Calculated properties

Cu₄Ca₂SiGe (P3̄m1, no. 164), Zn replacing Cu (next to 3 Cu and 3 Si), 1-in-16 replacement | r2SCAN+SOC | density of states within about 0.4 eV of the Fermi level 0.345 states/eV per atom
PdAu3Cu3Sn5 (Cm), neutral Cu vacancy (next to 1 Au, 1 Cu, 1 Pd and 5 Sn), 36-atom cell | r2SCAN meta-GGA | density of states within about 0.4 eV of the Fermi level 0.377 states/eV per atom